Q: What does r2SCAN meta-GGA give for Er on Ge's site in zinc-blende GeSi (space group F-43m) (ordered model, charge +1, Er relaxed off the site) (remark: sensitive to a small gap between the defect's levels)?
A: The longitudinal force constant between Er and each of the 2 nearest Si atoms neighboring it or its starting site is 6.6 eV/Å² and the Er–Si stretching force constant for the 3rd to 4th nearest Si among the neighbors of Er and of its initial site is 5.2 eV/Å².